{"compound": "Bi2CdNpO8", "space_group": "Cmmm", "method": "r2SCAN meta-GGA", "formation energy [eV per atom]": -1.73}
{"compound": "MgPt7Si2", "space_group": "I4/mmm", "method": "r2SCAN meta-GGA", "formation energy [eV per atom]": -0.74}
{"compound": "K4CeY3Te8", "space_group": "R-3m", "method": "r2SCAN+rVV10", "formation energy [eV per atom]": -1.66}
{"compound": "FrY5S8", "space_group": "C2/m", "method": "r2SCAN+rVV10", "formation energy [eV per atom]": -2.34}
{"compound": "WRh2Pt", "space_group": "I4/mmm", "method": "r2SCAN meta-GGA", "formation energy [eV per atom]": -0.25}
{"compound": "Sr2Mg(BO3)2", "space_group": "R-3m", "method": "r2SCAN meta-GGA", "formation energy [eV per atom]": -3.04}
{"compound": "Pr6Fe13Hg", "space_group": "I4/mcm", "method": "r2SCAN meta-GGA", "formation energy [eV per atom]": -0.03}
{"compound": "AgGa4S7", "space_group": "Pmn2_1", "method": "r2SCAN+rVV10", "formation energy [eV per atom]": -0.58}
{"compound": "V3(PO4)2", "space_group": "P21/c", "method": "r2SCAN+U", "formation energy [eV per atom]": -2.44}
{"compound": "La2Ru3Ga5", "space_group": "Ibam", "method": "r2SCAN meta-GGA", "formation energy [eV per atom]": -0.55}
{"compound": "PbSc2Se4", "space_group": "Pnma", "method": "r2SCAN+rVV10", "formation energy [eV per atom]": -1.60}
{"compound": "La6Pt3Te", "space_group": "P2_1/m", "method": "r2SCAN meta-GGA", "formation energy [eV per atom]": -1.12}